At the LDA+SOC level, LaGa₃Al₂ (P3̄m1, trigonal) shows a calculated energy gap of 0.00 eV.
At the r2SCAN+SOC level, La₃YLu₂Se₃S₃ (Cm, monoclinic) shows an electronic density of states near the Fermi level (within about 0.4 eV) of 0.430 states/eV per atom and an energy of mixing ΔE_mix (reference states: LaYSeS and LaLuSeS, both in space group R3m) of 1.616 meV per atom.
At the r²SCAN level, ordered Ge₀.₇Si₀.₃ (R3m, rhombohedral) (+0.8% biaxial strain in the (11-20) plane) shows an elastic strain energy of 1.619 meV per atom and an average of the two in-plane principal stresses (tension taken as positive) of 1.462 GPa.
At the PBEsol level, KLaF4 (P4/mmm) shows a lowest ω_opt(Γ) (< 0 if imaginary) of 117.7 cm⁻¹, an orientation-averaged phonon thermal conductivity at room temperature of 4.428 W/(m K), a κL (⊥ c, 300 K) of 5.494 W/(m K), a κL,c(300 K) of 2.295 W/(m K) and a κl,avg (300 K, no isotope scattering) of 4.431 W/(m K).
At the HSE06+D3(BJ) level, BiAlSb₂S₆ (R3m, rhombohedral) shows a calculated smallest valence-to-conduction band gap at the same k-point of 1.013 eV and a mh* (harmonic average over directions) of 0.509 m_0.
According to HISS+SOC, Nb₅WSn₂ (P4̄m2, tetragonal) has an electronic density of states near the Fermi level (within about 0.2 eV) of 0.657 states/eV per atom.
According to r²SCAN, Ta₂NbGeSi₅ (C2, monoclinic) has a mean distance d_avg of the 10 nearest atoms from the Nb site of 2.716 Å.
At the HSE06 level, Mg₆Cu₂Pd (P3̄m1, trigonal) shows a calculated energy gap of 0.00 eV.
According to PBEsol, SrInGaSe4 (I222) has a mean atomic volume of 27.1 Å^3/atom.
At the r²SCAN level, ScAgCuIn (F4̄3m, cubic) shows an electronic density of states near the Fermi level (within about 0.2 eV) of 0.364 states/eV per atom, a Fermi-surface average of vF of 6.445 10⁵ m/s, a Drude ħω_p (rms average over x, y and z) of 4.817 eV and a directionally averaged resistivity–mean free path product of 14.20 10⁻¹⁶ Ω m².
According to HSE06, SrAlGa₄ (P6/mmm, hexagonal) has a calculated energy gap of 0.00 eV.
At the r²SCAN level, Mg₃Cu₄Al (P4/mmm, tetragonal) shows a room-temperature resistivity of 5.8 μΩ cm.
According to PBEsol, K₂YInO₄ (P2/m, monoclinic) (remark: without LO-TO splitting) has a highest optical phonon frequency at Γ of 498 cm⁻¹.
According to r²SCAN, Ga₃AlPBi₃ (Amm2, orthorhombic) has an electronic density of states near the Fermi level (within about 0.2 eV) of 0.074 states/eV per atom.
According to rVV10, CrGa2S4 (P-3m1) (+1.5% biaxial strain in the (0001) plane, other dimensions held) has a lowest ω_opt(Γ) (< 0 if imaginary) of 26.19 cm⁻¹.
At the r²SCAN level, InAuAs2 (P2/m) shows a calculated energy gap of 0.00 eV.
At the MACE-MPA-0 (machine-learned potential) level, TaNb₅ (Cmmm, orthorhombic) shows a formation enthalpy of 0.00 eV per atom.
According to PBEsol, ordered Sn₀.₂₅Ge₀.₁₂₅Si₀.₆₂₅ (P4̄2m, tetragonal) has an elastic stiffness coefficient c44 of 55.77 GPa, a Poisson's ratio νH in the Hill approximation of 0.240, a HV (empirical estimate) of 6.882 GPa, a longitudinal wave speed cL in a polycrystal of 5.801 km s⁻¹, a speed of sound (shear waves, polycrystal) of 3.393 km s⁻¹ and a θD from elastic constants of 390.4 K.
According to GW (G₀W₀@r2SCAN), Si2CN4 (Aea2) (+0.75% shear strain between [001] and [100]) has a calculated smallest valence-to-conduction band gap at the same k-point of 6.858 eV.
According to HSE06, MgLuAlO₄ (Imma, orthorhombic) has a mean atomic volume of 11.5 Å^3/atom.
At the SCAN+rVV10 level, AlBNP (Pmc2₁, orthorhombic) (-1.5% biaxial strain in the (100) plane) shows a mean atomic volume of 11.2 Å^3/atom.
According to LDA, HfTi₃Ta₄Ge₄ (I4mm, tetragonal) (remark: doubtful: it includes the strain energy of another functional's geometry) has an energy of mixing ΔE_mix (reference states: HfTaGe and TiTaGe, both in space group P4/nmm) of 7.842 meV per atom.
At the r²SCAN level, K₂CaSn₂S₄ (C2/m, monoclinic) (+2.4% biaxial strain in the (100) plane) shows a calculated smallest valence-to-conduction band gap at the same k-point of 1.397 eV.
According to revPBE0, AlSb (F-43m) has a calculated smallest valence-to-conduction band gap at the same k-point of 2.898 eV. As measured, AlSb (F-43m) has a smallest direct gap of 2.39 eV (zincblende, 0 K).
According to r2SCAN+rVV10, Ga2Se2Te (R-3m) (on the lattice of Sb2Se2Te) has a lowest ω_opt(Γ) (< 0 if imaginary) of -105.4 cm⁻¹.
According to PET-OMAD-S (machine-learned potential), cobalt digermanide (Fm3̄m, cubic) has a bulk modulus B of 124 GPa.
At the r²SCAN level, Ga5Al3As8 (R3m) (remark: without LO-TO splitting) shows a highest optical phonon frequency at Γ of 386 cm⁻¹.
At the TPSS level, GaAl₃SbAs₃ (R3m, rhombohedral) shows a me* of 0.31 m_0.
At the PBEsol level, AuIn2 (Fm-3m) (+0.75% uniaxial strain along [110]) shows an electronic density of states near the Fermi level (within about 0.2 eV) of 0.344 states/eV per atom, a Fermi-surface average of vF of 11.57 10⁵ m/s, an elastic strain energy of 0.039 meV per atom and a σ_uniaxial (tensile > 0) of 0.259 GPa.
At the r2SCAN+rVV10 level, Ba2BiNbO6 (C2/m) shows a mean atomic volume of 15.6 Å^3/atom.
According to HSE06, Sr2Li2SiGe (P4mm) has a formation enthalpy of -0.33 eV per atom.
At the PET-OMat-S (machine-learned potential) level, Ca₂FeO₃ (Immm, orthorhombic) (on the lattice of Sr2FeO3) shows a lowest ω_opt(Γ) (< 0 if imaginary) of -135.7 cm⁻¹.